Within r²SCAN, monoclinic Y$_2$CuS$_4$ [P2$_1$/m, no. 11] is found to have a mean atomic volume of 20 Å³ per atom.